N2 Nb1 Ta1 [P-6m2, No. 187], (11-20) slab, 7.4 Å film by PBE -> specific surface energy 2.54 J/m^2